Computed values

Formula & Case & Functional & Remark & Distance of closest approach (at 100 eV) [Å] \\
\hline
isolated Co⁰–Sb⁰ atom pair & lowest-energy electronic solution found, head-on encounter, energy as E$_{CM}$ & scalar-relativistic CCSD(T) & not checked against measurements; less sure, as one determinant describes the pair poorly & 1.102 \\